Simulation summary

1. InSnBr3 (R-3): r2SCAN+rVV10 atomic volume 34 Å3/atom
2. K₃Nd(C₂O₄)₃·3H₂O (P1̄): r2SCAN+rVV10 bulk-to-shear modulus ratio 2.46, longitudinal elastic wave velocity (vl) 4.26 km s⁻¹, shear sound velocity 2.19 km s⁻¹, average acoustic velocity 2.45 km s⁻¹, Debye temperature 319 K, minimum phonon thermal conductivity 0.92 W/m-K
3. Cr1 K1 Mo2 O8 (P3̄m1): r2SCAN+U calculated smallest direct band-gap energy Eg,dir 3.11 eV
4. Au1 Ga2 (Fm3̄m): DFT (r2SCAN) 11 component of the elastic stiffness tensor in Voigt notation 105 GPa, 12 component of the elastic stiffness tensor in Voigt notation 80.3 GPa, 44 component of the elastic stiffness tensor in Voigt notation 25.3 GPa
5. Ag3 Br8 Np1 (R3̄m): r2SCAN+rVV10 first-neighbor distance r(Ag–Br) 2.68 Å, first-neighbor distance r(Np–Br) 2.77 Å
6. Fe2 Pt3 V3 (Immm): DFT (r2SCAN) position of the reflectivity dip 660 nm, reflectance at the dip minimum 55 %
7. Pb5 S1 Te4 (R3̄m): r2SCAN+rVV10 E_f -0.5 eV atom⁻¹
8. Ba3 Bi1 O9 Pu2 (Cm): r2SCAN+U calculated smallest direct band-gap energy Eg,dir 1.48 eV, calculated band gap including spin-orbit coupling 1.35 eV
9. RaZnAm2S5 (I4/mcm): DFT (r2SCAN) magnitude of ms(Am) with SOC 5.68 μ_B, magnitude of ms(S) with SOC 0.08 μ_B, net spin moment with SOC 11.69 μB per formula unit
10. Cr1 Pd1 Ti2 (P4/mmm): DFT (r2SCAN) first-neighbor distance r(Ti–Cr) 2.61 Å, first-neighbor distance r(Ti–Pd) 2.74 Å
11. Ba2 Cr1 O6 Zr1 (I4/mmm): hybrid DFT (HSE06) calculated smallest direct band-gap energy Eg,dir 1.79 eV
12. Br4 Ga1 In2 Tl1 (P2/m): r2SCAN+rVV10 hole effective mass at 11° from the normal to the bc plane 0.33 mₑ, hole effective mass along b 0.34 mₑ, hole effective mass at 11° from the c axis 0.35 mₑ